{"formula": "LaMnSbO6", "sg": "P312", "xc": "HSE06", "computed band gap [eV]": 4.27}
{"formula": "Sc2Fe3Ga4", "sg": "Fmmm", "xc": "r2SCAN", "V/N [Å3/atom]": 15.4}
{"formula": "clinopyroxene MgGeO3", "sg": "C2/c", "xc": "r2SCAN + SOC", "valence-band spin splitting [meV]": 0.00, "valence-band spin-splitting constant [eV Å]": 0.00, "spin splitting Δ_CB [meV]": 0.00, "linear spin-splitting coefficient of the conduction band [eV Å]": 0.00}
{"formula": "B2 GdRh", "xc": "r2SCAN", "gadolinium 5d occupation number per atom": 2.0, "Gd 5d-band center vs. E_F (occupied states) [eV]": -2.56, "gadolinium 4f occupation number per atom": 7.1, "Gd 4f-band center vs. E_F (occupied states) [eV]": -4.99, "rhodium 4d occupation number per atom": 8.4, "Rh 4d-band center vs. E_F (occupied states) [eV]": -2.43}
{"formula": "Pb3Zr2TiO9", "sg": "Cm", "xc": "r2SCAN", "main component V_zz of the EFG tensor at Zr [×10²¹ V/m²]": 3.27, "electric field gradient asymmetry η at the zirconium nucleus": 0.38, "Zr quadrupolar coupling magnitude [MHz]": 13.9, "position of the highest-frequency peak in the zirconium NQR spectrum [MHz]": 4.07, "main component V_zz of the EFG tensor at Ti [×10²¹ V/m²]": 2.62, "electric field gradient asymmetry η at the titanium nucleus": 0.08}
{"formula": "VPtB", "sg": "Cmcm", "xc": "r2SCAN", "formation enthalpy [eV atom⁻¹]": -0.67}
{"formula": "Sc5CO5", "sg": "C2/m", "xc": "r2SCAN", "formation enthalpy [eV atom⁻¹]": -3.09}
{"formula": "FeRh6B3", "sg": "Cm", "xc": "r2SCAN", "Fe 3d projected DOS at the Fermi level (states/eV per Fe atom)": 0.68, "Rh 4d projected DOS at the Fermi level (states/eV per Rh atom)": 0.88, "B 2p projected DOS at the Fermi level (states/eV per B atom)": 0.13}
{"formula": "Fe2Co2Al", "sg": "R-3m", "xc": "r2SCAN", "slope of ln(magnetic moment) vs. ln(volume)": 0.65, "bulk modulus of elasticity [GPa]": 170}
{"formula": "Ti2TaSi2", "sg": "P4/mbm", "xc": "r2SCAN", "perceptual lightness L*": 76, "redness (a*)": 0.00, "colour coordinate b*": 3, "CIELAB chroma C*": 3}
{"formula": "Ag2Co3(P2O7)2", "sg": "P-1", "xc": "r2SCAN+U", "computed band gap [eV]": 2.62}
{"formula": "RbBa2TaO5", "sg": "Immm", "xc": "r2SCAN", "energy spacing of the two uppermost valence bands [eV]": 0.08}
{"formula": "BaPtBi", "sg": "C2/m", "xc": "r2SCAN+rVV10", "DOS at E_F with SOC [per eV per atom]": 0.60}
{"formula": "La3NiAg", "sg": "C2/m", "xc": "r2SCAN", "shear modulus [GPa]": 14.4, "Young's modulus of elasticity [GPa]": 38.3, "Poisson coefficient": 0.33, "mass density [g/cm^3]": 6.78, "bulk modulus of elasticity [GPa]": 37.7, "universal elastic anisotropy (A_U)": 0.32}
{"formula": "Ac3ScP2N6", "sg": "P-3m1", "xc": "r2SCAN", "average Bader volume per Sc atom [Å³]": 8.5, "average Bader volume per Ac atom [Å³]": 22.3, "average Bader volume per P atom [Å³]": 13.7, "average Bader volume per N atom [Å³]": 14.3}
{"formula": "AuGaBi3", "sg": "Ima2", "xc": "r2SCAN+rVV10", "R at λ = 450 nm [%]": 67, "R at λ = 550 nm [%]": 72, "R at λ = 633 nm [%]": 75, "R at λ = 650 nm [%]": 75}